Calculations on GeH₄ (C2/c) with RPA@r2SCAN yield an energy relative to the P212121 structure of 209.3 meV/atom.